compound & symmetry & case & theory & remark & result \\
\hline
bare Ir(111) & - & ordered monolayer of the carboxylic acid C12H25NO2 (R-COOH → RCOO* + ½ H2, R = 11-aminoundecyl), 3.93 molecules per nm², 1 per cell & r2SCAN+rVV10 on rev-vdW-DF2 geometries & this kind of calculation missed its lab check; such changes were mostly too negative & coating-induced work function change -2.87 eV \\
clean Ge(100)-p(2×2) (buckled dimers) + 6.3 HCl/nm² & - & recoil ejection of Cl from the surface, outermost Cl atom with 1 Cl-Ge bond to the surface, 4.796 eV recoil along the outward surface normal, 1.28 nm² cell, 0 K, single trajectory & r2SCAN molecular dynamics & - & potential energy gain after 10.31 fs 0.81 eV; potential energy gain after 22.77 fs 1.90 eV; potential energy gain after 38.17 fs 2.69 eV; potential energy gain after 55.77 fs 3.16 eV; potential energy gain after 77.77 fs 3.53 eV; potential energy gain after 106.37 fs 3.80 eV \\
amorphous oxide with a metal composition of In:Ga:Zn = 1:2:1 & - & O atom (bonded to 2 In, 1 Ga and 1 Zn; 3.14 Å from the defect) at an O vacancy (charge +2; the missing O was bonded to 2 Ga and 1 Zn; nearest metals Zn at 2.1 Å, Ga at 2.3 Å, Ga at 2.9 Å, Ga at 3.0 Å and Zn at 3.7 Å) & HSE06 on r2SCAN geometries & such values missed their lab check; a learned potential made the glass & ¹⁷O quadrupole coupling C_Q (eQV_zz/h) 2.34 MHz \\
O_i near the a-La$_2$O$_3$/a-SiO$_2$ interface & - & 1.8 Å deep in the amorphous La$_2$O$_3$ measured from interface #1, number of La bonds 4 for charge +2 e and 4 for charge -2 e & HSE06 & one site in one model; the defect moves or rebonds away from this site; this method missed its lab check & isotropic HFCC (17O) of the atom with the largest spin population, charge state +1 -77.6 MHz \\
Be/Ti co-doped zinc-blende AlN (16.7% Be and 16.7% Ti, as fractions of cation sites) & - & relaxed lattice parameters and positions (zero stress), one Al$_{32}$Be$_8$Ti$_8$N$_{48}$ SQS, no configurational averaging & HSE06 on r2SCAN+rVV10 geometries & not checked against measurements & valence-band-edge shift from the wurtzite phase, referenced to the anions -0.43 eV; CBO with respect to the wurtzite phase (anion-aligned, positive if higher than in wurtzite) -0.13 eV \\
the reaction CHC* → C2* + H* on Al/Rh-terminated RhAl(110) precovered with 15.8 Al per nm² & - & 1.01 nm² cell & harmonic transition-state theory on RPBE//rev-vdW-DF2 & the surface itself rearranges; an adsorbed state may be short-lived & log10 k$_f$(200 °C) in s⁻¹ -2.4; log10 k$_f$(300 °C) in s⁻¹ 0.3; log10 k$_f$(400 °C) in s⁻¹ 2.3 \\
amorphous Al$_2$O$_3$ with 7.2 × 10¹⁴ F atoms/cm² & - & etch step HCl(g) → Cl (on 1 Al) + H (on 1 O), with the surface's O-Al and O-Al parted (HCl splitting its H-Cl bond, starting over Al and O), 1.11 nm² supercell & transition-state theory on rev-vdW-DF2//r2SCAN+rVV10 & not checked against measurements; a lower path may exist; a surface atom is also pulled from its site; one patch of a glass that a learned potential made; the surface is metastable, as it has a lower form & base-10 logarithm of the reaction rate in s⁻¹ per unoccupied site, starting from the gaseous reactant at 1 Torr and 250 °C 4.9; base-10 logarithm of the reaction rate in s⁻¹ per unoccupied site, starting from the gaseous reactant at 1 Torr and 600 °C 4.1; log10 of the rate constant in s⁻¹ for reaction from the adsorbed state at 25 °C 6.8; log10 of the rate constant in s⁻¹ for reaction from the adsorbed state at 250 °C 9.5; log10 of the rate constant in s⁻¹ for reaction from the adsorbed state at 600 °C 10.9 \\
beta-Ga$_2$O$_3$ & - & Cl–Zn defect pair (Cl$_{O}$–Zn$_{Ga}$), charge +1, spin 1/2, on the Ga site with 4 O at a mean 1.84 Å and the O site with 3 Ga at a mean 1.91 Å, about C1 symmetry, nucleus: Ga with 4 O at 1.81 to 1.89 Å, 3.26 Å from the atom with the most spin & r2SCAN on HSE06 geometries & the isotropic part lacks core polarization; in a test radical the isotropic part was over 25% off the all-electron value & isotropic hyperfine parameter a(⁶⁹Ga) -40.0 MHz; ⁶⁹Ga anisotropic hyperfine parameter b (A∥ = a + 2b) -0.77 MHz \\
monoclinic HfO2 & P21/c & F on O's site next to Nb on Hf's site, charge +1, spin 1/2, on the O site with 3 Hf at a mean 2.08 Å, about C1 symmetry, nucleus: Hf with 7 O at 2.03 to 2.28 Å, 3.35 Å from the atom with the most spin & DD-PBE0 on HSE06 geometries & - & local spin population from Voronoi analysis 0.002 electrons \\
amorphous In-Ga-Zn oxide (In:Ga:Zn = 3:1:1) & - & O atom (bonded to 3 In and 1 Ga; to 3 In, 1 Ga and 1 Zn without the defect; 4.00 Å from the defect) at an O vacancy (charge 0; the missing O was bonded to 4 In; nearest metals In at 1.9 Å, In at 2.3 Å, In at 2.6 Å, In at 2.6 Å and In at 2.8 Å) & LAK on r2SCAN geometries & such values missed their lab check; a learned potential made the glass; it may ionize in a larger cell & ¹⁷O quadrupole coupling C_Q (eQV_zz/h) 1.93 MHz \\
β-Si$_3$N$_4$(0001) covered with NH$_2$ (6.0 nm⁻²) and NH (6.0 nm⁻²) & - & one impact of a neutral 50 eV Ar atom, incident along the normal, aimed at a point 0.1 Å from the highest Si atom, on a line that passes 0.52 Å from H 0.9 Å above the top and 0.98 Å from N at the top, slab at 0 K & r2SCAN molecular dynamics & one trajectory, not a mean & total kinetic energy of the atoms remaining at the end of the 292 fs trajectory 10.76 eV; potential-energy increase ΔE$_p$ in the final frame, at 292 fs 15.81 eV; cumulative energy removed by heat-bath damping at the end of the run (t = 292 fs) 20.84 eV \\
gaseous SiH2(OEt)2 & - & name: diethoxysilane & G0W0@ωB97X-D3(BJ)//ωB97X-D3(BJ) & - & binding energy of occupied level 7 counted down from the HOMO, degenerate levels counted once 13.8 eV; binding energy of occupied level 8 counted down from the HOMO, degenerate levels counted once 14.5 eV; binding energy of occupied level 9 counted down from the HOMO, degenerate levels counted once 14.9 eV; binding energy of occupied level 10 counted down from the HOMO, degenerate levels counted once 15.1 eV; binding energy of occupied level 11 counted down from the HOMO, degenerate levels counted once 16.1 eV; binding energy of occupied level 12 counted down from the HOMO, degenerate levels counted once 16.6 eV \\
the gas-phase protolysis Ta(CH3)3Cl2 + CH3SH → Ta(CH3S)(CH3)3Cl + HCl & - & - & transition-state theory with Eckart tunneling on ωB97M-V//ωB97X-D3(BJ) & this method missed its lab check on rates & log10 of the fraction of collisions leading to reaction at 100 °C (high-pressure limit) -16.3; log10 of the fraction of collisions leading to reaction at 200 °C (high-pressure limit) -13.8; log10 of the fraction of collisions leading to reaction at 300 °C (high-pressure limit) -12.2; log10 of the fraction of collisions leading to reaction at 400 °C (high-pressure limit) -11.1 \\
interstitial Ga in amorphous Ti$_{47}$N$_{33}$O$_{20}$ & - & seeded in the largest open-volume sites and relaxed, site-averaged & r2SCAN & not checked against measurements; a learned potential made the glass; the glass settled further at some sites & E$_{sol}$ vs. bulk Ga 1.50 eV \\
aqueous cleavage of the Si-N bond of Si(SiH3)(NH2)2-NHSiH3 (a cluster model of silicon-rich nitride) by water (helped by H3PO4) & - & with 3 extra explicit water molecules and 1 M etchant, via an associative route & ωB97M-V/SMD//B3LYP-D4 & this method missed its lab check; the change with temperature is unreliable; probably overstates the barrier, as another protonated group would leave first; another of the molecules may react from a side branch more easily; ωB97M-V's Si-N barriers are far below those from measured etch rates & ΔG‡(80 °C, largest rise from reactants or any earlier minimum) 48.3 kJ/mol; decadic logarithm of the Eyring–Polanyi rate per bond in s⁻¹ at 80 °C with etchant at 1 mol dm⁻³ 5.7; ΔG‡(160 °C, largest rise from reactants or any earlier minimum) 52.9 kJ/mol; decadic logarithm of the Eyring–Polanyi rate per bond in s⁻¹ at 160 °C with etchant at 1 mol dm⁻³ 6.6 \\
amorphous oxide with a metal composition of In:Ga:Zn = 1:3:6 & - & O atom (bonded to 1 In, 1 Ga and 1 Zn; 2.63 Å from the defect) at an O vacancy holding one H (charge -1; as H on metal; the missing O was bonded to 1 Ga and 3 Zn; nearest metals Zn at 1.5 Å, Ga at 1.7 Å, Zn at 2.0 Å, Zn at 2.3 Å and Ga at 3.5 Å) & LAK on r2SCAN geometries & such values missed their lab check; a learned potential made the glass; metals trap two of the electrons, and in HSE06 such forms are almost never as stable as charge +1 & ¹⁷O quadrupole coupling C_Q (eQV_zz/h) 4.68 MHz \\